Computed values

compound, space group, case, functional, strain averaged over the two transverse directions [%]
Hf₆PtAl₂ intermetallic, #189, +0.8% uniaxial strain along [1-100], DFT (r2SCAN), -0.245
tantalum niobium chromium carbide Ta₃Nb₂CrC₆, #156, -3% uniaxial strain along [1-100], DFT (PBEsol), 0.805
BaF2, P4/nmm, -1.5% uniaxial strain along [110], hybrid DFT (HSE06), 0.526
BaYCu2Ga2, P-3m1, -2.4% uniaxial strain along [1-100], DFT (r2SCAN), 0.715